Simulation summary

Formula, Space group, Case, Theory, Remark, Result, experimental value
Ag₂FeGeSe₄, "Pmn2₁, #31", -, DFT-PBEsol, not the ground state, volume per atom 24 Å³/atom, -
IrGe4, P3121, -4.5% biaxial strain in the (0001) plane, DFT (LDA), -, "near-Fermi-level density of states (DOS, window half-width ≈ 0.4 eV) 0.255 states/eV per atom", -
SrZnBiH, "P3m1, #156", -, HSEsol, -, theoretical band gap Eg 1.2 eV, -
Pt₂CuAl, "P4/mmm, #123", -, r²SCAN+D3(BJ)-ATM, -, "near-Fermi-level density of states (DOS, window half-width ≈ 0.2 eV) 0.182 states/eV per atom; Fermi-surface average of vF 6.502 10⁵ m/s", -
Au2CuSb, P4/mmm, -, hybrid DFT (HSE06), -, theoretical band gap Eg 0.0 eV, -
RbNCO, "R3m, #160", -, optB88-vdW, without LO-TO splitting, highest Γ-point phonon frequency 2140 1/cm, -
Li2C2N2SeS, Pm, -, PET-MAD-S 1.6 (machine-learned potential), -, formation energy per atom -0.4 eV atom⁻¹, -
Au₄Ag₂Cd₃, "C2/m, #12", -, DFT (r2SCAN), without LO-TO splitting, highest Γ-point phonon frequency 156 1/cm, -
BiOF, R-3m, at 6 GPa, DFT (LDA), -, theoretical band gap Eg 2.8 eV, BiOF (P4/nmm) at ambient pressure: band gap 3.6 eV (approximate value)
SrTaH₇, "P2₁/m, #11", at 6 gigapascals, hybrid DFT (HSE06), -, theoretical band gap Eg 2.2 eV, -
YPd₅Al₄, "P4/mmm, #123", under uniaxial strain of +1.5% in the [100] direction, HISS, -, theoretical band gap Eg 0.0 eV, -
CoRhNi10, I4/mmm, -, DFT (r2SCAN), -, volume per atom 11 Å³/atom, -
Ba₂CrNbO₆, "Fm3̄m, #225", -, r²SCAN+rVV10, not the ground state, magnetic moment per atom 0.3 μ_B/atom, -
Ba2PtCuSb2, P-6m2, -, MACE-MPA-0 (machine-learned potential), without LO-TO splitting, highest Γ-point phonon frequency 156 1/cm, -
AuSi₄, "Ccce, #68", -, HSE03, -, volume per atom 16 Å³/atom, -
BeSc₂SiN₄, "I4̄2m, #121", -, DFT (r2SCAN), -, effective mass of electrons 0.51 m₀, -
Al₂S₃, "Pna2₁, #33", -, AM05, -, theoretical minimum direct band gap 1.819 eV, Al2S3 (P61): band gap 4.1 eV
Hg₂ZnSeTe₂, "P3m1, #156", at 6 gigapascals, DFT-PBEsol, doubtful: two programs disagree under PBEsol, extinction coefficient at 589 nm 1.235, -
AgCN, "R3m, #160", "(112̄0) plane strained biaxially by +1%, remaining dimensions unchanged", HSE06+D3, -, theoretical minimum direct band gap 5.319 eV; harmonic mean of the directional hole effective masses 1.571 m₀; E_strained − E_unstrained 1.975 meV per atom; mean in-plane stress σ∥ (positive = tensile) 1.708 GPa, -
Ca₄Ir₂PdPtN₄, "Fmmm, #69", -, DFT-PBEsol, -, formation energy per atom -0.7 eV atom⁻¹, -
Cs2Zn2SbP, P-6m2, on the lattice of Cs2Zn2AsP, DFT (r2SCAN), -, optical reflectivity at a wavelength of 589 nm 29.50 %; index of refraction at 589 nm 3.133; extinction coefficient at 589 nm 0.832; index of refraction at 193 nm 1.544; extinction coefficient at 193 nm 1.810, -
Tl₂Te, "P3̄m1, #164", +1.5% (0001) biaxial strain, DFT-PBEsol, doubtful: it relaxed to a cell whose proportions differ from the given one's by over 8%, E_strained − E_unstrained 1.524 meV per atom; mean in-plane stress σ∥ (positive = tensile) 0.487 GPa, -
Ti4GaS8, F-43m, -, BLYP, -, volume per atom 21 Å³/atom, -
InN, -, +3% shear deformation between [112̄0] and [11̄00], WC, -, E_strained − E_unstrained 2.210 meV per atom; tangential stress 1.487 GPa, -